[r²SCAN] NbSiC2 (P3m1), +2.4% biaxial strain in the (11-20) plane: mean atomic volume = 13 Å3/atom
[MACE-MPA-0 (machine-learned potential)] LuGdO3 (No. 156): mean atomic volume = 14 Å3/atom
[r²SCAN] AgBiO2 (P4mm), at 4.5 GPa: mean atomic volume = 14 Å3/atom
[PET-OMAD-S (machine-learned potential)] TiSiC2 (P3m1), +4.5% uniaxial strain along [1-100]: mean atomic volume = 12 Å3/atom